Computed values

* FePt2In in P4/mmm: HSE06 (remark: not the ground state) formation enthalpy -0.52 eV/atom
* ScTa3Zr2 in P-62m: HSE06 (remark: doubtful: it includes the strain energy of another functional's geometry) formation enthalpy 0.24 eV/atom
* Mg2PdH4 in I4/mmm: HSE06 (remark: doubtful: it includes the strain energy of another functional's geometry) formation enthalpy -0.26 eV/atom
* InScB2N4 in I-42m: PET-OMAD-S (machine-learned potential) formation enthalpy -0.53 eV/atom
* NbVAl in Imma: PET-OMat-S (machine-learned potential) formation enthalpy -0.19 eV/atom
* CaMg5As4 in P-3m1: MS1 formation enthalpy -0.83 eV/atom
* KLiAg3NBr2 in R3m: PBEsol formation enthalpy -0.27 eV/atom
* HfIr2In in Fm-3m: r2SCAN formation enthalpy -0.70 eV/atom
* TiMoTaSe6 in P3m1: PET-OMat-S (machine-learned potential) (remark: doubtful: it includes the strain energy of another functional's geometry) formation enthalpy -0.76 eV/atom
* Ga7As6Bi in I-4m2: PET-MAD-S 1.6+D3(BJ) (machine-learned potential) formation enthalpy -0.36 eV/atom
* La3Tl3SeS2Te3 in Cm: r2SCAN formation enthalpy -1.54 eV/atom
* HfAuNiCu in Pmmm: r2SCAN formation enthalpy -0.15 eV/atom